First-principles data

PBE predicts that cerium nickel silicide (CeNi4Si) (Cmmm) (ε_biax = -0.75% in the (001) plane) has a d_max from Ce to its first coordination shell of 3.234 Å and a strain perpendicular to the (001) plane of 0.626 %.

PBE gives intermetallic Ce2Pt2CdPb (Cm) (ε_biax = +1.5% in the (001) plane) a d_max from Ce to its first coordination shell of 3.013 Å and a strain perpendicular to the (001) plane of -1.060 %.

PBE gives calcium cerium zirconium oxide (CaCeZr2O7) (Imma) (ε_biax = -1.5% in the (100) plane) a d_max from Ce to its first coordination shell of 2.528 Å and a strain perpendicular to the (100) plane of 1.043 %.